Within r2SCAN+rVV10, ReHg2F6 (#65) is found to have a mean net atomic charge of Hg from Bader analysis of 0.49 e, a mean net atomic charge of Re from Bader analysis of 2.90 e and a mean net atomic charge of F from Bader analysis of -0.65 e.
Al4Cu2Ir (#65) was studied in r²SCAN, where its 5d-projected electron count per Ir site in the occupied bands equals 8.3, its centroid of the occupied Ir 5d PDOS (EF = 0) equals -3.75 eV, its 3d-projected electron count per Cu site in the occupied bands equals 9.7, its centroid of the occupied Cu 3d PDOS (EF = 0) equals -4.23 eV, its 3p-projected electron count per Al site in the occupied bands equals 2.3 and its centroid of the occupied Al 3p PDOS (EF = 0) equals -4.37 eV.
PdTl3Na3O8 (#166) was studied in r²SCAN, where its me* equals 0.43 m_e.
Within r²SCAN, Sr2RhPd3Ga4 (P-4m2) is found to have an Im ε_inter at ħω = 3 eV of 6.1 and an Im ε_inter at ħω = 5 eV of 4.5.